Computed values

Compound & Symmetry & Case & Functional & Remark & Result \\
\hline
Pb2ZrTiO6 & R3m & W on Ti's site & HSE & this charge state isn't settled & d_min(W–O), q = +2 1.84 Å; off-center displacement of W (charge state +2) 0.07 Å; d_min(W–O), q = -4 1.96 Å; off-center displacement of W (charge state -4) 0.11 Å \\
rhombohedral YOF & - & tungsten in an interstitial position & r²SCAN & this charge state isn't settled & d_min(W–O), q = +6 1.92 Å; d_min(W–O), q = +4 2.06 Å; d_min(W–O), q = +3 2.18 Å; d_min(W–O), q = +2 2.23 Å; d_min(W–O), q = +1 2.23 Å; d_min(W–O), q = 0 2.25 Å \\
HfZrO4 & Cmmm & tungsten-on-zirconium substitution & r²SCAN & this charge state isn't settled & d_min(W–O), q = -2 2.07 Å; off-center displacement of W (charge state -2) 0.18 Å \\